First-principles data

BaCrNiAs2 in I-4m2, neutral Cr_As, 25-site supercell by PBEsol (remark: doubtful) => density of states N(E) averaged over approximately E_F ± 0.4 eV 0.616 states/eV per atom, spin polarization near the Fermi level 17.95 %, net spin magnetization integrated over the cell 6.071 Bohr magnetons, maximum site-projected spin moment 2.366 Bohr magnetons
Zr3Pt3Zn2Ga in Amm2 by r2SCAN => density of states N(E) averaged over approximately E_F ± 0.4 eV 0.521 states/eV per atom
RuRh2NiAl4 in Amm2, Li_Ni, site fraction 1/4 by HSE06 => density of states N(E) averaged over approximately E_F ± 0.4 eV 0.220 states/eV per atom
TiPdAu2 in Pmmn by EAM (force field) => volume per atom 16.9 Å^3/atom